Simulation summary

r2SCAN+rVV10 gives a freestanding rutile-type TiO2 (P42/mnm) nanosheet with (110) faces and a thickness of 6 cation layers (1 Si_Ti in a bare 2×1 cell of 38 Å², dopants in the first cation layer) (remark: not checked against measurements) a mean effective coordination number of Si of 4.9, a mean bond length of Si of 1.761 Å, a mean Bader charge of Si of 3.20 e and a mean change in the bond vectors far from the dopants of 0.00 Å.